* TlGaSSe (P3m1): B1WC calculated band-gap energy 0.95 eV
* LiC12, sheet: GGA-PBEsol calculated band-gap energy 0.00 eV
* Sr4In2Hg6Sn3Ge5 (Fmm2): HISS calculated band-gap energy 0.00 eV
* Ti4SnSe6Te4 (P3m1): HSE06 hybrid DFT calculated band-gap energy 0.00 eV